Calculated properties

Compound	Symmetry	System	measured	Functional	Bulk modulus K [GPa]
lead iron tantalate (Pb2FeTaO6)	P4/mmm, No. 123	-	-	PET-OMat-S (machine-learned potential)	160
L12 NbIr3	-	-	-	GGA-PBE	317
MgSnAl4O8	C2/m	-	-	SevenNet-l3i5 (machine-learned potential)	163
Mo4FeNiB4	C2/m, No. 12	-	-	SevenNet-l3i5 (machine-learned potential)	302
niobium diboride (NbB2)	P6/mmm, No. 191	in the VB2 lattice	-	GGA-PBEsol	567
PbGe3	P-4m2, No. 115	in the SnGe3 lattice	-	SevenNet-l3i5 (machine-learned potential)	71
In3PSb2	Imm2, No. 44	-	-	PET-OMat-S (machine-learned potential)	43
α-quartz silica	P3_221, No. 154	-	bulk modulus 38 GPa (α-quartz)	GGA-PBEsol	30